Simulation summary

hybrid DFT (HSE06) predicts that a Si vacancy near the interface of HfO2/SiO2 on Si(001) (3.0 Å into the Si from interface 1, the upper (001) face of Si against SiO2, at a site bonded to 4 Si) (remark: one site in one model; shallow levels aren't counted; a nearby site is lower; a lower state of another sort isn't counted) has a preferred charge state for a Fermi level at the Si valence-band edge of 1 e and a thermodynamically stable charge state for E_F at the Si CBM of -2 e. hybrid DFT (HSE06) gives a V_O–NH complex near the HfO2/Si(001) interface (interface 1 (upper Si(001) against HfO2) + 0.3 Å into a-HfO2) (remark: one site in one model; shallow levels aren't counted; the passivant doesn't stay bonded at the defect; includes a wider rearrangement of the stack; its depth differs with its charge) a preferred charge state for a Fermi level at the Si valence-band edge of 2 e and a thermodynamically stable charge state for E_F at the Si CBM of 0.00 e. HISS predicts that the H interstitial near the SiO2/Si(001) interface (model 2) (site in a-SiO2 at 3.9 Å from interface no. 1, coordinated by 1 H in the +1 state and by 1 H in the -1 state) (remark: one site in one model; shallow levels aren't counted; its rebonding leaves an atom further out short of a bond; the defect moves or rebonds away from this site) has a preferred charge state for a Fermi level at the Si valence-band edge of 1 e and a thermodynamically stable charge state for E_F at the Si CBM of -1 e. HISS predicts that an N vacancy with added H and F near the interface of Si3N4 on Si(001) (at a depth of 0.1 Å in the Si from interface 1) (remark: one site in one model; shallow levels aren't counted) has a preferred charge state for a Fermi level at the Si valence-band edge of 1 e and a thermodynamically stable charge state for E_F at the Si CBM of 0.00 e.